Calculated properties

Compound; Space group; Method; Volume [Å3/atom]
ordered Ta0.75Nb0.25Si; Pmmm; GGA-PBEsol; 17
scandium vanadium silicide (ScVSi2); Pmn21; GGA-PBE; 15